Computed values

Task: estimate the hybrid DFT (HSE06) result for Ag2AuTlTiS4 [#111].
Answer: calculated band gap 2.09 eV

Task: estimate the hybrid DFT (HSE06) result for InGaB2N4 [#121] (pressurized to 4.5 GPa).
Answer: calculated band gap 3.40 eV

Task: estimate the HSE06+D3(BJ) result for MgAl2Se4 [R-3m].
Answer: calculated band gap 2.02 eV

Q: What does GW (G₀W₀@r2SCAN) give for InAl3P2Sb2 [#115] (same cell size and shape as InGa3P2Sb2)?
A: The calculated band gap is 1.83 eV.

Q: What does hybrid DFT (HSE06) give for Cu6SnSb [#225]?
A: The calculated band gap is 0.00 eV.

Task: estimate the hybrid DFT (HSE06) result for Sr2HfZrP4 [#10].
Answer: calculated band gap 0.00 eV

Q: What does DFT (r2SCAN) give for MoZn7 [#225]?
A: The calculated band gap is 0.00 eV.

Task: estimate the hybrid DFT (HSE06) result for Rb2KNaPt2C4 [#8].
Answer: calculated band gap 1.51 eV